First-principles data

With DFT-LDA, we obtain for ZrPtSe4 [P2/c] ((100) in-plane biaxial strain of +0.5%) a calculated smallest direct gap of 0.338 eV.
Calculations on In2Ga2P3As [Cm] (on the lattice of In2Ga2P3Sb) with PET-OMat-S (machine-learned potential) yield a lowest optical phonon at the zone centre (negative if imaginary) of 53.02 cm⁻¹.